Compound; Space group; System; Method; Remark; Lowest optical phonon at the zone centre (negative if imaginary) [cm⁻¹]
ordered Sn0.8Ge0.2Se; I4; -; PET-OMat-S (machine-learned potential); -; -40.29
Ga2AlN2As; Imm2; -; MACE-MPA-0 (machine-learned potential); doubtful: it relaxed to a cell whose proportions differ from the given one's by over 8%; 97.12
CO2; P4_2/mnm; at a pressure of 1 GPa; HSE06+D3; -; 101.4
YbFeIn2; Cmcm; -; MACE-MPA-0 (machine-learned potential); -; 60.92
Sc4RuCo2Zn; R-3m; -; DFT-PBEsol; -; 97.92
Pd8Li; I4/mmm; -; MACE-MPA-0 (machine-learned potential); -; 91.06
MnRhCoSi; F-43m; -; DFT-r2SCAN; -; 230.3
HgTl4P4Te; R3m; -; DFT (LDA); -; 18.18
InAl2Sb3; Imm2; -; MACE-MPA-0 (machine-learned potential); -; 52.06
AlB2-type VB2; -; -2.4% (0001) biaxial strain; PET-OMat-S (machine-learned potential); -; 476.0
La4PdPtAl2; Pmm2; -; PET-OMat-S (machine-learned potential); -; 27.14
MnRu2Zn; Fm-3m; -; DFT-PBEsol; not the ground state; 181.4